ωB97M-V/SMD//B3LYP-D4 predicts that the aqueous oxidation of the Si-H bond of SiH2(GeH3)-H (a cluster model of SiGe) by H2SO5 (3 further explicit waters, etchant at 1 mol/L, its parts already together, one-step oxidation) (remark: this method missed its lab check; probably too high, as this functional overestimates saddles with a long O-O bond) has an electronic energy of the transition state relative to the separated reactants (Si-O forms, H-O forms, Si-H breaks, O-O breaks and 2 H transfers) of 113.9 kJ/mol.
ωB97M-V/SMD//B3LYP-D4 gives water attack on cluster-modeled InN (In(OH)2(H2O)-NHIn(OH)2(H2O)) with In-N bond rupture in aqueous solution (+3 explicit H2O, pure H2O, hydrolysis) (remark: this method missed its lab check; includes the metal's uptake of water; the metal may hold too few waters; forms with a further bridge, which can be much lower, were left out) an electronic energy of the transition state relative to the separated reactants (In-N breaks and H transfer) of -40.5 kJ/mol and an electronic energy of the product complex relative to the separated reactants of -108.2 kJ/mol.
ωB97M-V/SMD//B3LYP-D4 predicts that the SiH3-SiH3 + HF reaction in water (Si–Si cleavage, cluster model of Si) (1 extra explicit H2O, 1 M etchant, direct path, no adduct) (remark: this method missed its lab check; a structure keeps a stray imaginary mode) has an electronic energy of the transition state relative to the separated reactants (Si-F forms, Si-Si breaks and 2 H transfers) of 105.0 kJ/mol.
ωB97M-V/SMD//B3LYP-D4 predicts that water attack on cluster-modeled SnO2 (Sn(OH)3-OSn(OH)3) with Sn-O bond rupture in aqueous solution (+6 explicit H2O, pure H2O, hydrolysis) (remark: this method missed its lab check; includes the metal's uptake of water; the metal may hold too few waters; forms with a further bridge, which can be much lower, were left out) has an electronic energy of the transition state relative to the separated reactants (Sn-O breaks) of -147.6 kJ/mol and an electronic energy of the product complex relative to the separated reactants of -160.9 kJ/mol.